Computed values

compound, symmetry, system, method, surface energy [J/m²]
Sr6Pd2Au(10-10) surface, P-31m, a half-occupied layer of Sr2Au termination above Sr2Pd, DFT-r2SCAN, 0.60
pentaniobium trisilicide(101) surface, I4/mcm, Nb termination above Si, DFT-r2SCAN, 2.27